Calculated properties

α-quartz SiO<sub>2</sub>(10-10), vicinal silanol density 7.6 nm⁻², band of the Si-O stretch of OH bonded to Si (mixed with the motion of the slab's own bonds; the 3rd highest in wavenumber of 3 such; one mode per cell) at the reacting site after the step O-H* + HfCl4 → O-HfCl3* + HCl, 1.3 nm² cell | r²SCAN+rVV10 (remark: such values missed their lab check in r2SCAN+rVV10; the product may have lower forms) | harmonic wavenumber: 873 cm-1 | harmonic wavenumber with D in place of H: 884 cm-1
decomposition of adsorbed Ni(cyclo[CCHCHCHCH])(NO) to adsorbed Ni(NO) and adsorbed cyclo[CCHCHCHCH] on the aluminum-terminated (100) surface of NiAl | harmonic transition-state theory on r²SCAN+rVV10//rev-vdW-DF2 (remark: the same calculation in rev-vdW-DF2 missed its lab check on barriers; a lower path, on which other bonds change too, may exist) | log10 of the backward rate constant in s⁻¹ (300 °C, per site at unit coverages): 6.3
4H-silicon carbide (space group P6<sub>3</sub>mc, #186), fluorine dopant on a carbon site complexed with a vanadium dopant on a silicon site, 4H polytype, charge -1, spin 3/2, on the hexagonal site of Si and the quasi-cubic site of C, about Cs symmetry, nucleus: F with 1 Si at 1.62 Å and 1 V at 1.97 Å, part of the defect, 1.97 Å from the atom with the most spin | HSE06 (remark: in a test radical the isotropic part was over 25% off the all-electron value) | isotropic ¹⁹F hyperfine coupling a: 10.4 MHz | axial ¹⁹F hyperfine coupling b (A∥ = a + 2b): 21.3 MHz
zinc blende indium phosphide, P<sub>In</sub>, net spin 1 μB at charge +1 and 0 μB at charge 0, in a metastable form at charge 0 | HSE06 (remark: such energies were too low in their lab check) | vertical photoionization energy (electron release from charge 0): 0.46 eV | vertical emission energy if radiative (hole capture at charge 0): 0.89 eV | vertical photoionization energy (hole release from charge +1): 1.34 eV